Calculated properties

1. trigonal Al3PSb2 in P3m1, -1.6% uniaxial strain along [0001]: hybrid DFT (HSE06) computed Eg^dir 0.925 eV
2. rhombohedral In5Ga2P3Bi4 in R3m: PET-MAD-S 1.6 (machine-learned potential) mean atomic volume 31 Å3/atom